Computed values

We ran r2SCAN meta-GGA on 193Ir Mössbauer spectroscopy of ScHf₃Ir₂ in Pmc2₁ and found that its average isomer shift relative to Ir metal is 2.45 mm/s.

We ran r2SCAN meta-GGA on the 193Ir Mössbauer spectrum of Ti2Ir5Pt in Pbam and found that its average isomer shift relative to Ir metal is 0.63 mm/s.

When 193Ir Mössbauer spectroscopy of LiLa₂Ir₄Ge₃ in P4̄m2 is calculated with r2SCAN meta-GGA, the average isomer shift relative to Ir metal is 0.36 mm/s.

When 193Ir Mössbauer spectroscopy of Ca₂MgIr₃Si₄ in P4̄m2 is calculated with r2SCAN meta-GGA, the average isomer shift relative to Ir metal is 1.11 mm/s.

We ran r2SCAN meta-GGA on the 193Ir Mössbauer spectrum of CoIr3 in P-6m2 and found that its average isomer shift relative to Ir metal is 0.19 mm/s.

When the 193Ir Mössbauer spectrum of Ir2B3 in C2/m is calculated with r2SCAN meta-GGA, the average isomer shift relative to Ir metal is -0.04 mm/s.

When 193Ir Mössbauer spectroscopy of ordered IrSn₀.₅Ge₀.₅ in P2₁/c is calculated with r2SCAN meta-GGA, the average isomer shift relative to Ir metal is -0.74 mm/s.

When 193Ir Mössbauer spectroscopy of Fe₂RhIr₉ in P4/mmm is calculated with r2SCAN meta-GGA, the average isomer shift relative to Ir metal is 0.33 mm/s.